otherwise clean InP(111)A-2×2, reaction CH3* + H* → CH4(g) (recombinative desorption) at two bonded surface atoms (In-CH3 and P-H), periodic surface cell, 1.80 nm²
functional: RPBE//r2SCAN+rVV10
remark: r2SCAN+rVV10 missed its lab check on barriers; a higher saddle may lie on the way
E<sub>a</sub>: 1.73 eV
E<sub>b</sub>,rev referenced to the adsorbed products: 2.28 eV

H/Ge(110) at a coverage of one H on every top-layer Ge atom, etch step (*Ge)(*GeH)Ge(OH)2 + H2O(g) + H2O(g) → (*GeH)Ge(OH)3 + *GeH + H2O(g) (H2O breaking the Ge-Ge back bond, with a second H2O as the proton's relay; once the site has reacted with 1 H2O), supercell cross-section 1.36 nm²
functional: HSE06-D3(BJ)//r2SCAN+rVV10
remark: r2SCAN+rVV10 missed its lab check on barriers
forward barrier from the adsorbed state: 1.17 eV
transition-state energy relative to the separated reactants: 0.21 eV
reverse activation barrier with respect to the adsorbed final state: 0.72 eV